Calculated properties

When a selenium substitutional on bromine (Se_Br) (2-fold site) in Br3K (R-3m) (substituted fraction x = 1/24) is calculated with r2SCAN, the substitution energy is 1.4 eV. We ran vdW-DF on a nickel substitutional on chromium (Ni_Cr) in Cr2O6Y (P-31m) (substituted fraction x = 1/6) (remark: doubtful: it includes the strain energy of another functional's geometry) and found that its substitution energy is 4.1 eV. We ran r²SCAN+D3(BJ) on a phosphorus substitutional on sulfur (P_S) (site 2 of 4) in Hf4S4SeTe3 (P3m1) (substituted fraction x = 1/12) and found that its substitution energy is 2.5 eV. We ran PBEsol on an indium substitutional on gallium (In_Ga) in CoGaRhZn (F-43m) (substituted fraction x = 1/8) and found that its substitution energy is 1.0 eV.